DFT results

NbCu in Cmcm
functional: HISS+SOC
calculated bandgap energy: 0.0 eV

FeAlH6 in R-3
functional: HSE03
remark: doubtful
calculated bandgap energy: 2.1 eV

NiAgCu3 in Imm2
functional: HSE06
calculated bandgap energy: 0.0 eV

Ba2HfZrO6 in P4/mmm
functional: DD-RSH-CAM
calculated bandgap energy: 5.9 eV

Li2CdSiSe3Te in Cm
functional: GGA-PBEsol
calculated bandgap energy: 1.4 eV

Cd2SrBr6 in P-62m
functional: HSE06
calculated bandgap energy: 2.1 eV

magnesium fluorozirconate in R-3
functional: HSE06
calculated bandgap energy: 9.2 eV

ordered Ta0.5Nb0.5Pt in C2/m, under biaxial strain of +2.4% in the (001) plane, other dimensions fixed
functional: BEEF-vdW
calculated bandgap energy: 0.0 eV

Cs3RbAu2Bi2 in Pm
functional: PBEsol+D3(BJ)
remark: doubtful: it relaxed to a cell whose proportions differ from the given one's by over 8%
calculated bandgap energy: 0.9 eV

Cd2Mg2S3Se in Pmm2, under 1 GPa
functional: optPBE-vdW
calculated bandgap energy: 1.7 eV

NaBSiS4 in I-4
functional: HSE06
calculated bandgap energy: 4.6 eV

NbMoPt6 in P-6m2
functional: HSE06
calculated bandgap energy: 0.0 eV

LiBa2CuAs2 in P-6m2, with the lattice vectors of LiBa2CuSb2
functional: HSE12s
calculated bandgap energy: 0.8 eV

BeZn3Te4 in P-43m, under biaxial strain of +0.75% in the (111) plane
functional: HSE06
calculated bandgap energy: 2.6 eV

Ge4S2SeTe in C2/m
functional: HSE06
calculated bandgap energy: 0.4 eV

YIn2GaN4 in Pm
functional: QSGW
calculated bandgap energy: 2.2 eV